First-principles data

At the r2SCAN+SOC level, tetragonal Mo5Ta3 (100) (space group I4mm) (6.7 Å film) shows an average DOS within approximately ±0.2 eV of the Fermi level of 0.947 states/eV per atom.

According to r2SCAN, a neutral gold vacancy defect (VAu) (next to 4 Au, 6 Mn and 2 Pd) in orthorhombic Au3PdMn2 (space group Cmmm) (36-atom cell) has an average displacement of first-nearest-neighbor atoms away from the defect site of -0.050 Å and a maximum host-atom displacement of 0.115 Å.